Simulation summary

Crystal; System; Functional; Breaking Ti–I bond length [Å]; Mayer bond order for the Ti-I bond being cleaved; Breaking H–O bond length [Å]; Mayer bond order for the H-O bond being cleaved; Interatomic distance R(Ti-O) of the incipient bond [Å]; Ti–O Mayer bond order (forming bond)
first-order saddle point on the gas-phase protolysis pathway from Ti(CH3O)2I2 + CH3OH to Ti(CH3O)3I + HI; reaction path with 2S+1 = 1; ωB97X-D3(BJ); 3.84; 0.11; 1.30; 0.30; 1.88; 0.73